First-principles data

Q: What does HSE06 give for a sheet of MnCl3 (space group P3212) (1 layer) (remark: not the ground state)?
A: The ionization energy is 8.23 eV.

Task: estimate the r²SCAN result for the (11-20) trigonal ordered In0.5Al0.5Sb surface (space group P3m1) (8.9 Å slab).
Answer: ionization energy 5.13 eV

Q: What does LDA give for the (110) rock-salt AlN surface (17.2 Å slab)?
A: The ionization energy is 4.77 eV.
In experiments on AlN (P63mc), the ionisation energy is 9.5 eV (air-exposed epitaxial film, unchanged after sputter and anneal, synchrotron ARUPS).

Task: estimate the r²SCAN result for a two-dimensional crystal of Pt2SeSTe2 (remark: doubtful).
Answer: ionization energy 6.19 eV

Q: What does PBE give for the (001) tetragonal Sc5N4P surface (space group I4/m) (4.8 Å slab)?
A: The ionization energy is 4.24 eV.

Q: What does HSE06 give for the (11-20) trigonal AlBN2 surface (space group P3m1) (5.7 Å slab)?
A: The ionization energy is 5.78 eV.

Q: What does PBEsol give for a (001) film of MgO (about 10 Å thick, with Ge for the outermost Mg)?
A: The ionization energy is 5.07 eV.

Task: estimate the MS2 result for a sheet of BP (space group P63/mmc) (3 layers).
Answer: ionization energy 5.25 eV

Task: estimate the PBEsol result for the (110) tetragonal ordered Sc0.5In0.5N surface (space group P4/mmm) (11.4 Å slab).
Answer: ionization energy 3.87 eV

Task: estimate the PBE result for the (001) surface of Ge (space group Cmcm) (6.6 Å film, hydrogen-capped).
Answer: ionization energy 3.95 eV

Task: estimate the PBE+D3 result for the (10-10) wurtzite InN surface (9.2 Å slab).
Answer: ionization energy 5.13 eV

Q: What does PBE+D3(BJ) give for the (11-20) hexagonal LiCl surface (space group P63mc) (11.8 Å slab)?
A: The ionization energy is 7.59 eV.

Q: What does PBE+D3(BJ) give for a two-dimensional crystal of 1T-HfS2 (space group P-3m1) (1-layer slab)?
A: The ionization energy is 6.33 eV.

Task: estimate the RPBE+D3 result for a two-dimensional crystal of trigonal ordered GaSe0.5S0.5 (space group P3m1) (1-layer slab) (remark: doubtful).
Answer: ionization energy 6.11 eV

Task: estimate the PW91 result for the (110) tetragonal SnSe2 surface (space group I-42d) (10.2 Å slab).
Answer: ionization energy 5.84 eV

Q: What does r2SCAN+rVV10 give for the (010) surface of Na2LiN3O6 (space group Imm2) (15.4 Å film)?
A: The ionization energy is 5.34 eV.